{"formula": "amorphous InGaZnO4 (cooled at 3 K/ps)", "case": "O atom (bonded to 2 Ga and 1 Zn; 3.18 Å from the defect) at an O vacancy holding one H (charge +1; as H on metal; the missing O was bonded to 2 Ga and 1 Zn; nearest metals Ga at 1.8 Å, Ga at 2.0 Å, Zn at 2.7 Å, Zn at 2.9 Å and Zn at 3.2 Å)", "xc": "HSE06 on r²SCAN geometries", "remark": "such values missed their lab check; a learned potential made the glass", "¹⁷O QCC (C_Q) [MHz]": 4.75}
{"formula": "non-crystalline Ga-Zn oxide of metal composition Ga:Zn = 1:5", "case": "O atom (bonded to 2 Ga and 1 Zn; 2.50 Å from the defect) at interstitial H (charge -1; as a hydroxyl; nearest metals Zn at 2.4 Å, Zn at 2.4 Å, Zn at 2.4 Å, Ga at 2.9 Å and Zn at 2.9 Å)", "xc": "HSE06 on r²SCAN geometries", "remark": "such values missed their lab check; a learned potential made the glass; metals trap two of the electrons, and in HSE06 such forms are almost never as stable as charge +1", "¹⁷O QCC (C_Q) [MHz]": 5.29}
{"formula": "non-crystalline In-Zn oxide of metal composition In:Zn = 1:1", "case": "O atom (bonded to 3 In; to 2 In and 2 Zn without the defect; 2.15 Å from the defect) at an O vacancy (charge +2; the missing O was bonded to 2 In and 1 Zn; nearest metals In at 2.0 Å, In at 2.1 Å, Zn at 2.8 Å, Zn at 3.3 Å and Zn at 3.5 Å)", "xc": "LAK on r²SCAN geometries", "remark": "such values missed their lab check; a learned potential made the glass", "¹⁷O QCC (C_Q) [MHz]": 5.75}
{"formula": "amorphous In-Ga-Zn oxide (In:Ga:Zn = 1:3:2)", "case": "O atom (bonded to 1 Ga and 2 Zn; 3.11 Å from the defect) at an O vacancy (charge 0; the missing O was bonded to 1 In and 3 Ga; nearest metals Ga at 1.4 Å, Ga at 1.5 Å, Ga at 2.4 Å, In at 2.4 Å and Ga at 3.2 Å)", "xc": "LAK on r²SCAN geometries", "remark": "such values missed their lab check; a learned potential made the glass", "¹⁷O QCC (C_Q) [MHz]": 1.83}
{"formula": "non-crystalline In-Zn oxide of metal composition In:Zn = 1:5", "case": "O atom (bonded to 1 In and 3 Zn; 3.28 Å from the defect) at an O vacancy (charge +2; the missing O was bonded to 2 In and 2 Zn; nearest metals In at 1.8 Å, Zn at 2.2 Å, Zn at 2.5 Å, In at 2.9 Å and Zn at 3.2 Å)", "xc": "HSE06 on r²SCAN geometries", "remark": "such values missed their lab check; a learned potential made the glass", "¹⁷O QCC (C_Q) [MHz]": 2.98}
{"formula": "amorphous In-Ga-Zn-O (In:Ga:Zn = 2:1:2)", "case": "O atom (of a hydroxyl; neighbours Ga at 1.91 Å (which has 4 O), Zn at 2.08 Å (5 O), In at 2.57 Å (6 O); H at 0.997 Å; 1.0 Å from the defect) at interstitial H (charge +1; as a hydroxyl; nearest metals Ga at 2.3 Å, Ga at 2.5 Å, Zn at 2.7 Å, Ga at 3.3 Å and In at 3.3 Å)", "xc": "LAK on r²SCAN geometries", "remark": "such values missed their lab check; a learned potential made the glass; includes a lasting rearrangement of the glass", "¹⁷O QCC (C_Q) [MHz]": -4.57, "EFG asymmetry parameter η": 0.54}
{"formula": "a-In2O3", "case": "O atom (bonded to 3 In; 2.65 Å from the defect) at interstitial H (charge +1; as a hydroxyl; nearest metals In at 2.6 Å, In at 2.6 Å, In at 2.7 Å, In at 3.1 Å and In at 3.3 Å)", "xc": "HSE06 on r²SCAN geometries", "remark": "such values missed their lab check; a learned potential made the glass", "¹⁷O QCC (C_Q) [MHz]": 5.28}
{"formula": "amorphous In-Ga-Zn-O (In:Ga:Zn = 2:2:1)", "case": "O atom (bonded to 3 In and 1 Zn at 2.02 to 2.35 Å), defect-free quenched configuration #2", "xc": "r²SCAN with semicore states", "remark": "such values missed their lab check; a learned potential made the glass", "¹⁷O QCC (C_Q) [MHz]": -2.36}
{"formula": "amorphous In-Ga-Zn oxide (In:Ga:Zn = 2:3:1)", "case": "O atom (bonded to 2 Ga and 1 Zn; to 1 In and 2 Ga without the defect; 3.13 Å from the defect) at an O vacancy holding one H (charge -1; as H on metal; the missing O was bonded to 2 In and 1 Ga; nearest metals Ga at 1.8 Å, In at 2.2 Å, In at 2.2 Å, Ga at 3.4 Å and In at 3.5 Å)", "xc": "HSE06 on r²SCAN geometries", "remark": "such values missed their lab check; a learned potential made the glass; it may ionize in a larger cell; metals trap two of the electrons, and in HSE06 such forms are almost never as stable as charge +1; includes a lasting rearrangement of the glass", "¹⁷O QCC (C_Q) [MHz]": 5.73}
{"formula": "amorphous In-Ga-Zn-O (In:Ga:Zn = 2:1:1)", "case": "O atom (bonded to 3 In; 3.71 Å from the defect) at interstitial H (charge +1; as a hydroxyl; nearest metals Ga at 2.5 Å, Zn at 2.6 Å, In at 2.7 Å, Zn at 2.8 Å and In at 3.0 Å)", "xc": "r²SCAN", "remark": "such values missed their lab check; a learned potential made the glass; includes a lasting rearrangement of the glass", "¹⁷O QCC (C_Q) [MHz]": 4.30, "EFG asymmetry parameter η": 0.23}
{"formula": "amorphous In-Ga-Zn oxide (In:Ga:Zn = 1:1:2)", "case": "O atom (bonded to 1 In, 1 Ga and 2 Zn at 1.94 to 2.14 Å), defect-free, quenched sample 5", "xc": "LAK on r²SCAN geometries", "remark": "such values missed their lab check; a learned potential made the glass", "¹⁷O QCC (C_Q) [MHz]": 2.72}
{"formula": "non-crystalline Ga-Zn oxide of metal composition Ga:Zn = 1:2", "case": "O atom (bonded to 4 Zn; 3.41 Å from the defect) at an O vacancy (charge 0; the missing O was bonded to 1 Ga and 3 Zn; nearest metals Zn at 1.5 Å, Ga at 1.7 Å, Zn at 2.0 Å, Zn at 3.1 Å and Zn at 3.2 Å)", "xc": "LAK on r²SCAN geometries", "remark": "such values missed their lab check; a learned potential made the glass", "¹⁷O QCC (C_Q) [MHz]": 2.84}
{"formula": "amorphous Ga-Zn oxide (Ga:Zn = 5:1)", "case": "O atom (bonded to 2 Ga and 1 Zn; 2.77 Å from the defect) at an O vacancy holding one H (charge -1; as H on metal; the missing O was bonded to 3 Ga; nearest metals Ga at 1.3 Å, Ga at 2.0 Å, Ga at 2.4 Å, Ga at 3.0 Å and Ga at 3.5 Å)", "xc": "LAK on r²SCAN geometries", "remark": "such values missed their lab check; a learned potential made the glass; metals trap two of the electrons, and in HSE06 such forms are almost never as stable as charge +1", "¹⁷O QCC (C_Q) [MHz]": -4.53}
{"formula": "non-crystalline In-Zn oxide of metal composition In:Zn = 5:1", "case": "O atom (bonded to 3 In and 1 Zn at 2.07 to 2.20 Å), defect-free quenched configuration #1", "xc": "HSE06 on r²SCAN geometries", "remark": "such values missed their lab check; a learned potential made the glass", "¹⁷O QCC (C_Q) [MHz]": 4.07}
{"formula": "amorphous In-Ga-Zn-O (In:Ga:Zn = 4:2:3)", "case": "O atom (bonded to 2 In and 2 Zn; 3.03 Å from the defect) at interstitial H (charge +1; as a hydroxyl; nearest metals Ga at 2.4 Å, In at 2.7 Å, Ga at 2.8 Å, In at 2.8 Å and In at 2.8 Å)", "xc": "r²SCAN", "remark": "such values missed their lab check; a learned potential made the glass", "¹⁷O QCC (C_Q) [MHz]": -2.65, "EFG asymmetry parameter η": 0.84}
{"formula": "amorphous In-Ga-Zn oxide (In:Ga:Zn = 5:1:6)", "case": "O atom (bonded to 1 In and 3 Zn; 3.11 Å from the defect) at interstitial H (charge -1; as a hydroxyl; nearest metals Zn at 2.3 Å, In at 2.6 Å, In at 2.8 Å, Zn at 2.9 Å and In at 2.9 Å)", "xc": "HSE06 on r²SCAN geometries", "remark": "such values missed their lab check; a learned potential made the glass; it may ionize in a larger cell; metals trap two of the electrons, and in HSE06 such forms are almost never as stable as charge +1", "¹⁷O QCC (C_Q) [MHz]": -3.34}
{"formula": "amorphous In-Ga-Zn-O (In:Ga:Zn = 3:1:2)", "case": "O atom (bonded to 2 In and 2 Zn; 3.36 Å from the defect) at interstitial H (charge -1; as H on metal; nearest metals Zn at 1.8 Å, In at 1.8 Å, Ga at 2.3 Å, Zn at 2.6 Å and In at 3.5 Å)", "xc": "HSE06 on r²SCAN geometries", "remark": "such values missed their lab check; a learned potential made the glass; usually not the lowest form at this charge", "¹⁷O QCC (C_Q) [MHz]": -2.36}
{"formula": "amorphous In-Ga-Zn oxide (In:Ga:Zn = 10:1:1)", "case": "O atom (bonded to 4 In; 3.48 Å from the defect) at interstitial H (charge -1; as a hydroxyl; nearest metals In at 2.6 Å, In at 2.6 Å, In at 2.6 Å, In at 2.7 Å and In at 3.4 Å)", "xc": "r²SCAN", "remark": "such values missed their lab check; a learned potential made the glass; it may ionize in a larger cell; metals trap two of the electrons, and in HSE06 such forms are almost never as stable as charge +1", "¹⁷O QCC (C_Q) [MHz]": 2.24, "EFG asymmetry parameter η": 0.72}
{"formula": "amorphous In-Ga-Zn-O (In:Ga:Zn = 2:1:3)", "case": "O atom (bonded to 1 In, 1 Ga and 2 Zn; 3.43 Å from the defect) at interstitial H (charge -1; as a hydroxyl; nearest metals In at 2.5 Å, Zn at 2.7 Å, In at 2.8 Å, In at 2.8 Å and In at 3.1 Å)", "xc": "LAK on r²SCAN geometries", "remark": "such values missed their lab check; a learned potential made the glass; it may ionize in a larger cell; metals trap two of the electrons, and in HSE06 such forms are almost never as stable as charge +1; includes a lasting rearrangement of the glass", "¹⁷O QCC (C_Q) [MHz]": -2.49}
{"formula": "non-crystalline Ga-Zn oxide of metal composition Ga:Zn = 2:1", "case": "O atom (bonded to 3 Ga; 3.91 Å from the defect) at interstitial H (charge +1; as a hydroxyl; nearest metals Ga at 2.2 Å, Ga at 2.3 Å, Ga at 2.6 Å, Ga at 2.8 Å and Ga at 3.4 Å)", "xc": "r²SCAN", "remark": "such values missed their lab check; a learned potential made the glass", "¹⁷O QCC (C_Q) [MHz]": 6.07, "EFG asymmetry parameter η": 0.36}
{"formula": "non-crystalline In-Ga oxide of metal composition In:Ga = 3:1", "case": "O atom (bonded to 2 In and 1 Ga; 3.88 Å from the defect) at an O vacancy (charge +2; the missing O was bonded to 2 In and 1 Ga; nearest metals In at 2.4 Å, In at 2.5 Å, Ga at 3.0 Å, In at 3.2 Å and Ga at 3.4 Å)", "xc": "HSE06 on r²SCAN geometries", "remark": "such values missed their lab check; a learned potential made the glass", "¹⁷O QCC (C_Q) [MHz]": 4.92}